Calculated properties

At the DFT (r2SCAN) level, Li2LaCeS4 [P2/m, No. 10] shows a mean Bader charge (Li) of 0.92 e, a mean Bader charge (La) of 1.90 e, a mean Bader charge (Ce) of 1.87 e and a mean Bader charge (S) of -1.40 e. According to DFT (r2SCAN), Cu3In [I4/mmm, No. 139] has a mean Bader charge (Cu) of -0.12 e and a mean Bader charge (In) of 0.35 e. According to r2SCAN+rVV10, InHf4S8 [R-3m, No. 166] has a mean Bader charge (In) of 0.85 e, a mean Bader charge (Hf) of 2.16 e and a mean Bader charge (S) of -1.19 e. According to r2SCAN+U, FeIF3 [P2_1/c, No. 14] has a mean Bader charge (Fe) of 2.06 e, a mean Bader charge (I) of 0.11 e and a mean Bader charge (F) of -0.72 e. According to r2SCAN+rVV10, thallium tantalum selenide [I-43m, No. 217] has a mean Bader charge (Tl) of 0.56 e, a mean Bader charge (Ta) of 1.80 e and a mean Bader charge (Se) of -0.87 e. According to r2SCAN+U, LiGaV4O8 [I-4, No. 82] has a mean Bader charge (Li) of 0.90 e, a mean Bader charge (Ga) of 1.95 e, a mean Bader charge (V) of 1.92 e and a mean Bader charge (O) of -1.31 e. According to r2SCAN+rVV10, Ca3Sc2Bi4 [C2/m, No. 12] has a mean Bader charge (Ca) of 1.38 e, a mean Bader charge (Sc) of 1.46 e and a mean Bader charge (Bi) of -1.77 e. According to r2SCAN+rVV10, uranium(IV) phosphite [P-3m1, No. 164] has a mean Bader charge (U) of 2.81 e, a mean Bader charge (H) of -0.57 e, a mean Bader charge (P) of 3.68 e and a mean Bader charge (O) of -1.51 e. According to r2SCAN+rVV10, Ag2BiGeTe4 [I-42m, No. 121] has a mean Bader charge (Ag) of 0.14 e, a mean Bader charge (Bi) of 0.61 e, a mean Bader charge (Ge) of 0.41 e and a mean Bader charge (Te) of -0.33 e. At the DFT (r2SCAN) level, Mg3TcN4 [Pmn2_1, No. 31] shows a mean Bader charge (Mg) of 1.70 e, a mean Bader charge (Tc) of 1.89 e and a mean Bader charge (N) of -1.75 e. According to DFT (r2SCAN), SrYMg6 [Amm2, No. 38] has a mean Bader charge (Sr) of 1.13 e, a mean Bader charge (Y) of 1.08 e and a mean Bader charge (Mg) of -0.37 e. According to r2SCAN+U, MgZn2Ti3O8 [C2/m] has a mean Bader charge (Mg) of 1.75 e, a mean Bader charge (Zn) of 1.35 e, a mean Bader charge (Ti) of 2.15 e and a mean Bader charge (O) of -1.36 e. According to DFT (r2SCAN), YScCuGa [F-43m] has a mean Bader charge (Y) of 1.53 e, a mean Bader charge (Sc) of 1.47 e, a mean Bader charge (Cu) of -1.26 e and a mean Bader charge (Ga) of -1.74 e. According to DFT (r2SCAN), Sr2NiAuP2 [P-6m2, No. 187] has a mean Bader charge (Sr) of 1.43 e, a mean Bader charge (Ni) of -0.25 e, a mean Bader charge (Au) of -0.64 e and a mean Bader charge (P) of -0.98 e. According to r2SCAN+rVV10, K2SmBiSe4 [P2/m] has a mean Bader charge (K) of 0.80 e, a mean Bader charge (Sm) of 1.88 e, a mean Bader charge (Bi) of 1.21 e and a mean Bader charge (Se) of -1.17 e. According to r2SCAN+U, La3MoO7 [Pmn2_1, No. 31] has a mean Bader charge (La) of 2.15 e, a mean Bader charge (Mo) of 2.64 e and a mean Bader charge (O) of -1.30 e.